{"compound": "orthorhombic ordered Ta₀.₇₅Nb₀.₂₅S₂", "space_group": "Pmm2, No. 25", "system": "biaxially strained by -0.5% in the (010) plane", "method": "optB88-vdW", "remark": "doubtful", "density of states within about 0.4 eV of the Fermi level [states/eV per atom]": 0.626}
{"compound": "trigonal lithium hexafluoromanganate(IV)", "space_group": "P-3m1, No. 164", "system": "+2% equibiaxial strain in (0001), other strain components zero", "method": "PBEsol", "mean distance to the nearest neighbour [Å]": 1.864, "shortest distance from Li to its first shell of neighbours [Å]": 2.011, "longest distance from Li to its first shell of neighbours [Å]": 2.132}
{"compound": "Ga₃As₂N", "system": "freestanding sheet, fixed Ga₃P₂N cell", "method": "PBE", "ionization energy [eV]": 4.69}
{"compound": "SnGeSb4Te8", "system": "sheet, +1% uniaxial strain along a shortest lattice vector", "method": "rev-vdW-DF2", "electron affinity [eV]": 4.32}
{"compound": "rhombohedral ordered CdS₀.₅Se₀.₅", "space_group": "R-3m, No. 166", "system": "at 0.5 gigapascals", "method": "PBEsol", "lattice constant a [Å]": 3.881, "lattice constant c [Å]": 19.05, "density [g/cm³]": 6.732, "mean distance to the nearest neighbour [Å]": 2.729, "mean distance from the Cd site to its 6 nearest neighbours [Å]": 2.747}
{"compound": "monoclinic ordered CdS₀.₅Se₀.₂₅Te₀.₂₅", "space_group": "Pm, No. 6", "method": "PBE+D3(BJ)", "bulk modulus [GPa]": 50}
{"compound": "rhombohedral PdNiSi₄", "space_group": "R-3m, No. 166", "method": "PET-OMat-S (machine-learned potential)", "remark": "doubtful: it relaxed to a cell whose proportions differ from the given one's by over 8%", "lowest optical phonon at the zone centre (negative if imaginary) [cm⁻¹]": 60.22}
{"compound": "Nb2Ru3Co3", "space_group": "P-4m2", "method": "RPBE", "density of states within about 0.2 eV of the Fermi level [states/eV per atom]": 1.086}